First-principles data

| Crystal | Space group | System | Method | Remark | Result |
|---|---|---|---|---|---|
| α-cristobalite SiO2(101) with 4.9 single silanols per nm² | - | O atom (in Cl3H2HfO3Zr; bonded to H and Zr; accepting an H bond from O) of the adsorbed product of the step Zr-O-H* + HfCl4 → Zr-O-HfCl3* + HCl (earlier: ZrCl4 binds at O-H and loses Cl as HCl, then H2O replaces the grafted group's Cl with OH, releasing HCl (three times)), coverage 0.61 per nm² | r2SCAN ΔSCF on r2SCAN+rVV10 geometries | not checked against measurements; the product may have lower forms | core-level O 1s binding-energy shift (relative to O bonded to 2 H in gaseous H2O) -1.81 eV; initial-state part of the O 1s shift (relative to O bonded to 2 H in gaseous H2O) 0.88 eV; final-state (screening) part of the O 1s shift (relative to O bonded to 2 H in gaseous H2O) -2.69 eV |
| amorphous SiO2 capped with amorphous HfO2 | - | O atom (bonded to 2 Hf at 1.92 to 1.94 Å with an angle of 152°; 1.1 Å into the amorphous HfO2 from the interface) in a stack | r2SCAN ΔSCF on HSE06 geometries | atoms' shifts narrowly missed their lab check; one small model of the interface | core-level O 1s binding-energy shift (relative to the mean line inside the amorphous HfO2) -0.51 eV |
| monoclinic hafnium(IV) oxide | P2_1/c | O vacancy, charge +2, on the O site with 3 Hf at 2.04 to 2.14 Å, atom: O with 4 Hf at 2.08 to 2.40 Å, 2.1 Å from the defect | HSE06 ΔSCF on r2SCAN geometries | such values missed their lab check | core-level O 1s binding-energy shift (relative to the same site in the perfect crystal) 0.90 eV; core-level O 1s binding-energy shift (relative to the mean over O's sites in the perfect crystal) 1.16 eV |
| reduced-density amorphous InGaZnO4 (ρ = 4.75 g cm⁻³) | - | O atom (neighbours Ga at 1.81 Å (which has 4 O), Ga at 1.85 Å (4 O), Zn at 1.96 Å (4 O)), defect-free, melt-quenched sample 5 | r2SCAN ΔSCF | not checked against measurements; a learned potential made the glass | core-level O 1s binding-energy shift (relative to its element's mean in the defect-free film) 0.36 eV |
| Si(100)-(2×1), with one Cl on each dimer atom | - | O atom (in C3H6O2; bonded to C, and to Si of the surface) of reacted EtCOOH (inserted into a surface Si-Si bond), coverage 0.85 per nm² | HSE06 ΔSCF on r2SCAN+rVV10 geometries | not checked against measurements; other products may be lower | core-level O 1s binding-energy shift (relative to O bonded to C in gaseous EtCOOH) -0.86 eV |
| amorphous InGaZnO4 capped with amorphous SiO2 | - | O atom (bonded to 1 Si at 1.61 Å and 1 In at 2.00 Å with an angle of 132°; 1.8 Å from the defect's centre; 0.9 Å into the amorphous SiO2 from the interface) at an O vacancy with added 2 H (charge +2; 1.0 Å into the amorphous SiO2 from the interface) in a stack | r2SCAN ΔSCF on HSE06 geometries | atoms' shifts narrowly missed their lab check; one small model of the interface; includes a wider rearrangement of the stack | core-level O 1s binding-energy shift (relative to the same atom without the defect) 1.61 eV |
| amorphous In-Ga-Zn-O (In:Ga:Zn = 3:2:1) | - | O atom (neighbours Ga at 1.80 Å (which has 4 O), Zn at 1.95 Å (5 O), Ga at 2.10 Å (6 O); 2.88 Å from the defect) at interstitial H (charge -1; as H on metal; nearest metals In at 1.9 Å, In at 2.0 Å, Ga at 2.8 Å, Ga at 3.0 Å and In at 3.5 Å) | HSE06 ΔSCF on r2SCAN geometries | not checked against measurements; a learned potential made the glass; the structure isn't a minimum in HSE06; usually not the lowest form at this charge; without the cell's charged background, about 0.2 eV higher per unit of positive charge | core-level O 1s binding-energy shift (relative to its element's mean in the defect-free film) 0.02 eV |
| amorphous In-Ga-Zn oxide (In:Ga:Zn = 5:1:6) | - | O atom (neighbours Zn at 1.90 Å (which has 3 O), Zn at 1.90 Å (4 O), In at 2.06 Å (6 O); 3.2 Å from the defect) at an O vacancy holding one H (charge -1; as H on metal; the missing O was bonded to 1 In, 1 Ga and 1 Zn; nearest metals In at 1.7 Å, In at 2.0 Å, In at 2.3 Å, Zn at 2.3 Å and Zn at 3.7 Å) | HSE06 ΔSCF on r2SCAN geometries | not checked against measurements; a learned potential made the glass; the structure isn't a minimum in HSE06; metals trap two of the electrons, and in HSE06 such forms are almost never as stable as charge +1; without the cell's charged background, about 0.2 eV higher per unit of positive charge | core-level O 1s binding-energy shift (relative to its element's mean in the defect-free film) -0.39 eV |
| amorphous In-Ga-Zn-O (In:Ga:Zn = 1:4:1) | - | O atom (neighbours Ga at 1.85 Å (which has 4 O), Ga at 1.86 Å (4 O), Ga at 1.97 Å (5 O)), defect-free, melt-quenched sample 2 | LAK ΔSCF on r2SCAN geometries | not checked against measurements; a learned potential made the glass | core-level O 1s binding-energy shift (relative to its element's mean in the defect-free film) 0.18 eV |
| Si(001)-supported HfO2/SiO2 containing La dopants | - | O atom (bonded to 1 Si at 1.61 Å and 2 Hf at 2.10 to 2.55 Å; 1.0 Å into the amorphous HfO2 from the SiO2/HfO2 interface nearest the channel's upper face) in a stack | HSE06 ΔSCF | atoms' shifts narrowly missed their lab check; one small model of the interface; includes this model's interface dipole | core-level O 1s binding-energy shift (relative to the mean line inside the amorphous SiO2 on the channel's upper face) -1.06 eV |
| bare Cu(111) | - | O atom (in CO; bonded to C) of reacted COS (split into CO (on Cu) and S (on Cu)), coverage 1.14 per nm² | RPBE ΔSCF on r2SCAN+rVV10 geometries | not checked against measurements; other products may be lower | core-level O 1s binding-energy shift (relative to O bonded to C in gaseous COS, after adding the adsorbate-free surface's work function) -4.27 eV |
| m-HfO2(010) with TiN(001) top and bottom electrodes and 7.5 additional O atoms per nm² | - | O atom (bonded to 1 Al at 1.87 Å and 3 Hf at 2.18 to 2.21 Å; bonded to the added Al; 4.4 Å into the monoclinic HfO2(010) from the electrode's outer plane) at Al on Hf's site (3.4 Å into the monoclinic HfO2(010) from the electrode's outer plane) in a stack | LAK ΔSCF on r2SCAN geometries | atoms' shifts narrowly missed their lab check; one small model of the interface; the shift's zero is unsure by a few tenths of an eV | core-level O 1s binding-energy shift (relative to the mean line 3 to 5.5 Å from the metal in the monoclinic HfO2(010) without the defect) 0.43 eV |
| model 3 of the SiO2/Si(001) interface | - | O atom (bonded to 2 Si at 1.66 Å with an angle of 155°; 1.8 Å from the defect's centre; at the interface) at a Si vacancy (charge +1; spin moment 1 μB; 0.6 Å into the Si from the interface) in a stack | HSE06 ΔSCF | atoms' shifts narrowly missed their lab check; one small model of the interface; the mean of any spin-split line; includes a wider rearrangement of the stack; atoms move off their sites; not converged with the cell's size | core-level O 1s binding-energy shift (relative to the same atom without the defect) 0.54 eV |
| amorphous In3GaZn2O8 capped with amorphous HfO2 | - | mean line of the regular O atoms inside the amorphous HfO2 in a stack | r2SCAN ΔSCF on HSE06 geometries | one small model of the interface; includes this model's interface dipole | core-level O 1s binding-energy shift (relative to the mean line inside the amorphous In3GaZn2O8) -0.14 eV |
| alpha-Al2O3 | R-3c | Ir on Al's site, charge 0, atom: O with 3 Al at 1.84 to 2.02 Å and 1 Ir at 2.04 Å, 2.0 Å from the defect | HSE06 ΔSCF on r2SCAN geometries | such values missed their lab check | core-level O 1s binding-energy shift (relative to the perfect crystal) 0.24 eV |
| amorphous GaZnO_x (Ga/Zn = 1/5) | - | O atom (neighbours Zn at 1.90 Å (which has 4 O), Zn at 1.91 Å (4 O), Zn at 1.93 Å (4 O); 2.64 Å from the defect) at interstitial H (charge -1; as H on metal; nearest metals Zn at 1.6 Å, Zn at 1.7 Å, Zn at 2.2 Å, Zn at 2.8 Å and Zn at 3.2 Å) | LAK ΔSCF on r2SCAN geometries | not checked against measurements; a learned potential made the glass; usually not the lowest form at this charge; includes a lasting rearrangement of the glass; without the cell's charged background, about 0.2 eV higher per unit of positive charge | core-level O 1s binding-energy shift (relative to its element's mean in the defect-free film) -0.90 eV |
| SiO2 on Si0.5Ge0.5(001) strained to Si | - | O atom (bonded to 2 Si at 1.59 to 1.65 Å with an angle of 163°; 1.6 Å from the defect's centre; 0.4 Å into the amorphous SiO2 from the interface) at a Si dangling bond (backed by one Ge, one O and one Si) (charge +1; 1.0 Å into the Si0.5Ge0.5 from the interface) in a stack | HSE06 ΔSCF | atoms' shifts narrowly missed their lab check; one small model of the interface; the alloy is an ordered stand-in | core-level O 1s binding-energy shift (relative to the same atom without the defect) 0.85 eV |
| TaN(001)/amorphous HfO2/TaN(001) with an excess of 4.8 O atoms nm⁻² | - | O atom (bonded to 3 Hf at 2.00 to 2.13 Å; 2.4 Å from the defect's centre; 4.1 Å into the amorphous HfO2 from the electrode's outer plane) at interstitial O (2.2 Å into the amorphous HfO2 from the electrode's outer plane) in a stack | r2SCAN ΔSCF | atoms' shifts narrowly missed their lab check; one small model of the interface; the stack has a lower, rebuilt form | core-level O 1s binding-energy shift (relative to the same atom without the defect) -0.31 eV |
| cubic scandium sesquioxide | Ia-3 | Sc vacancy, charge -3, on the Sc site with 6 O at 2.12 Å, atom: O with 3 Sc at 1.97 to 2.08 Å, 2.4 Å from the defect | r2SCAN ΔSCF | such values missed their lab check | core-level O 1s binding-energy shift (relative to the perfect crystal) -1.37 eV; initial-state part of the O 1s shift (relative to the perfect crystal) -1.32 eV; final-state (screening) part of the O 1s shift (relative to the perfect crystal) -0.05 eV |
| Si(001) with an overlayer of Si4O5N2 | - | O atom (bonded to 2 Si at 1.62 to 1.66 Å with an angle of 121°; 3.3 Å from the defect's centre; 1.8 Å into the Si from the interface) at a Si dangling bond (backed by three Si, a model of the Pb1 centre) (charge +1; 1.4 Å into the Si from the interface) in a stack | PBEsol ΔSCF on HSE06 geometries | atoms' shifts narrowly missed their lab check; one small model of the interface; includes this model's interface dipole | core-level O 1s binding-energy shift (relative to the mean line inside the amorphous Si4O5N2 without the defect) -1.01 eV; initial-state part of the O 1s shift (relative to the mean line inside the amorphous Si4O5N2 without the defect) 0.22 eV; final-state (screening) part of the O 1s shift (relative to the mean line inside the amorphous Si4O5N2 without the defect) -1.23 eV |
| am-Ga2O3 | - | O atom (neighbours Ga at 1.84 Å (which has 4 O), Ga at 1.90 Å (4 O), Ga at 2.01 Å (5 O); 3.74 Å from the defect) at interstitial H (charge -1; as H on metal; nearest metals Ga at 1.5 Å, Ga at 1.9 Å, Ga at 2.9 Å, Ga at 3.2 Å and Ga at 3.3 Å) | LAK ΔSCF on r2SCAN geometries | not checked against measurements; a learned potential made the glass; usually not the lowest form at this charge; without the cell's charged background, about 0.2 eV higher per unit of positive charge | core-level O 1s binding-energy shift (relative to its element's mean in the defect-free film) -0.01 eV |
| β-Si3N4(0001) (6.0 NH2/nm², 6.0 NH/nm²) | - | O atom (in C2F3O2, which has no bond to the surface; bonded to C; accepting an H bond from N; one of 2 alike) of reacted CF3COOH (split into C2F3O2 (with no bond to the surface) and H (on N)), areal coverage of 0.67 per square nanometer | r2SCAN ΔSCF on r2SCAN+rVV10 geometries | not checked against measurements; other products may be lower | core-level O 1s binding-energy shift (relative to O bonded to C in gaseous CF3COOH) -4.27 eV; initial-state part of the O 1s shift (relative to O bonded to C in gaseous CF3COOH) -2.66 eV; final-state (screening) part of the O 1s shift (relative to O bonded to C in gaseous CF3COOH) -1.61 eV |
| amorphous InGaO_x (In/Ga = 3/1) | - | O atom (neighbours In at 2.15 Å (which has 5 O), In at 2.16 Å (5 O), In at 2.30 Å (6 O), In at 2.33 Å (6 O); 1.95 Å from the defect) at an O vacancy (charge +2; the missing O was bonded to 4 In; nearest metals In at 2.0 Å, In at 2.2 Å, In at 2.3 Å, In at 3.0 Å and Ga at 3.2 Å) | r2SCAN ΔSCF | not checked against measurements; a learned potential made the glass; without the cell's charged background, about 0.2 eV higher per unit of positive charge | core-level O 1s binding-energy shift (relative to its element's mean in the defect-free film) 0.32 eV |
| pristine NiSi(010) in the Pnma setting with b as the smallest lattice parameter | - | O atom (bonded to C, and to Si of the surface) of intact adsorbed HCOOH, areal coverage of 0.89 per square nanometer | r2SCAN ΔSCF on r2SCAN+rVV10 geometries | not checked against measurements; the thin slab distorts; the surface is metastable, as it has a lower form | core-level O 1s binding-energy shift (relative to O bonded to C in gaseous HCOOH, after adding the adsorbate-free surface's work function) -2.48 eV; initial-state part of the O 1s shift (relative to O bonded to C in gaseous HCOOH, after adding the adsorbate-free surface's work function) 0.96 eV; final-state (screening) part of the O 1s shift (relative to O bonded to C in gaseous HCOOH, after adding the adsorbate-free surface's work function) -3.44 eV |
| amorphous In-Ga-Zn oxide (In:Ga:Zn = 1:3:2) | - | O atom (of a hydroxyl; neighbours Ga at 1.94 Å (which has 5 O), Zn at 2.00 Å (4 O); H at 0.969 Å; 0.97 Å from the defect) at interstitial H (charge -1; as a hydroxyl; nearest metals Ga at 2.4 Å, Zn at 2.5 Å, In at 3.1 Å, Ga at 3.4 Å and Zn at 3.7 Å) | HSE06 ΔSCF on r2SCAN geometries | a learned potential made the glass; it may ionize in a larger cell; metals trap two of the electrons, and in HSE06 such forms are almost never as stable as charge +1; without the cell's charged background, about 0.2 eV higher per unit of positive charge | core-level O 1s binding-energy shift (relative to its element's mean in the defect-free film) 1.05 eV |
| amorphous SiO2 capped with amorphous Al2O3 | - | O atom (bonded to 1 Si at 1.69 Å and 2 Al at 1.76 to 1.91 Å; 2.5 Å from the defect's centre; 1.0 Å into the amorphous Al2O3 from the interface) at an O vacancy with added H (charge +1; 0.3 Å into the amorphous Al2O3 from the interface) in a stack | PBEsol ΔSCF on HSE06 geometries | atoms' shifts narrowly missed their lab check; one small model of the interface; includes a wider rearrangement of the stack | core-level O 1s binding-energy shift (relative to the same atom without the defect) 1.06 eV; initial-state part of the O 1s shift (relative to the same atom without the defect) 0.99 eV; final-state (screening) part of the O 1s shift (relative to the same atom without the defect) 0.07 eV |
| amorphous SiO2 capped with amorphous Y2O3 | - | O atom (bonded to 2 Si at 1.63 to 1.71 Å and 1 Y at 2.41 Å; 1.2 Å into the amorphous SiO2 from the interface) in a stack | PBEsol ΔSCF on HSE06 geometries | atoms' shifts narrowly missed their lab check; one small model of the interface; includes this model's interface dipole | core-level O 1s binding-energy shift (relative to the mean line inside the amorphous Y2O3) 2.82 eV; initial-state part of the O 1s shift (relative to the mean line inside the amorphous Y2O3) 1.49 eV; final-state (screening) part of the O 1s shift (relative to the mean line inside the amorphous Y2O3) 1.33 eV |
| SiO2 on strain-free, (001)-oriented Si0.25Ge0.75 | - | O atom (bonded to 2 Si at 1.62 Å with an angle of 158°; 5.4 Å into the amorphous SiO2 from the interface) in a stack | HSE06 ΔSCF | atoms' shifts narrowly missed their lab check; one small model of the interface; the alloy is an ordered stand-in | core-level O 1s binding-energy shift (relative to the mean line inside the amorphous SiO2) 0.17 eV |
| amorphous In-Ga-Zn-O (In:Ga:Zn = 1:1:2) | - | O atom (of a hydroxyl; neighbours Zn at 1.95 Å (which has 4 O), Zn at 2.13 Å (4 O), In at 2.22 Å (6 O); H at 0.996 Å; 1.0 Å from the defect) at interstitial H (charge -1; as a hydroxyl; nearest metals Zn at 2.3 Å, Zn at 2.4 Å, In at 2.5 Å, Ga at 2.6 Å and Ga at 2.8 Å) | HSE06 ΔSCF on r2SCAN geometries | a learned potential made the glass; it may ionize in a larger cell; metals trap two of the electrons, and in HSE06 such forms are almost never as stable as charge +1; without the cell's charged background, about 0.2 eV higher per unit of positive charge | core-level O 1s binding-energy shift (relative to its element's mean in the defect-free film) 0.68 eV |
| bare Rh(111) | - | O atom (in H2O; bonded to 2 H, and to Rh of the surface) of reacted H2O2 (split into O (on Rh) and H2O (on Rh)), coverage 1.01 per nm² | PBEsol ΔSCF on r2SCAN+rVV10 geometries | not checked against measurements; other products may be lower | core-level O 1s binding-energy shift (relative to O bonded to H and O in gaseous H2O2, after adding the adsorbate-free surface's work function) -2.67 eV |
| rock-salt magnesium monoxide | - | defect pair of a Mg vacancy and an O vacancy, charge 0, atom: O with 5 Mg at 1.98 to 2.04 Å, 2.2 Å from the defect | r2SCAN ΔSCF | such values missed their lab check | core-level O 1s binding-energy shift (relative to the perfect crystal) -0.87 eV; initial-state part of the O 1s shift (relative to the perfect crystal) -0.95 eV; final-state (screening) part of the O 1s shift (relative to the perfect crystal) 0.08 eV |
| anatase TiO2 | I41/amd | Y on Ti's site next to interstitial H, charge 0, atom: O with 1 H at 0.97 Å, 2 Ti at 2.15 to 2.16 Å and 1 Y at 2.29 Å, 1.0 Å from the defect | r2SCAN ΔSCF | such values missed their lab check | core-level O 1s binding-energy shift (relative to the perfect crystal) 1.47 eV; initial-state part of the O 1s shift (relative to the perfect crystal) 0.39 eV; final-state (screening) part of the O 1s shift (relative to the perfect crystal) 1.08 eV |